1. P213 PtAl(100) on F-43m AlP(100): r²SCAN+rVV10 (remark: this method failed a lab check: work of separation) work of separation (WoS) 1.76 J m⁻²
2. orthorhombic LuNpON in Pmma: r²SCAN Lu 5d electron count per atom (filled states) 1.4, centre of gravity of the occupied Lu 5d states with respect to the Fermi energy -3.90 eV, Lu 4f electron count per atom (filled states) 14, centre of gravity of the occupied Lu 4f states with respect to the Fermi energy -4.74 eV, Np 6d electron count per atom (filled states) 1.7, centre of gravity of the occupied Np 6d states with respect to the Fermi energy -3.30 eV
3. hexagonal V4NiAuC2 in P-6m2, gold-197 Mössbauer spectra: r²SCAN ΔEQ(Au) -1.80 mm/s, Vzz at the Au nucleus -17.0 ×10²¹ V/m², asymmetry parameter of the electric field gradient at Au 0.00
4. trigonal YAu2ZnGa2 in P-3m1: r²SCAN Vzz at the Au nucleus 12.6 ×10²¹ V/m², asymmetry parameter of the electric field gradient at Au 0.00, magnitude of the Au quadrupole coupling constant 166 MHz, highest nuclear quadrupole resonance frequency of gold 83.2 MHz
5. orthorhombic ordered Ba1.5Sr0.5Ge in Ibam: HSE06 with spin–orbit coupling intrinsic Seebeck coefficient along the b axis at 300 K 15 μV K⁻¹
6. rhombohedral ScIn(BO3)2 in R-3, Mg incorporated on the Sc sublattice (Mg_Sc), in the growth limit that most favours this defect: r²SCAN with HSE06 band edges (remark: further charges may be stable) formation energy with the Fermi level at midgap -0.07 eV
7. a-Cu0.56B0.22P0.22: r²SCAN (remark: a learned potential made the glass) average atomic coordination 9.128, average bond length 2.378 angstrom
8. hexagonal Zr3NiPdAuAl3 in P-6, gold-197 Mössbauer spectra: r²SCAN ΔEQ(Au) -1.02 mm/s, Vzz at the Au nucleus -9.62 ×10²¹ V/m², asymmetry parameter of the electric field gradient at Au 0.00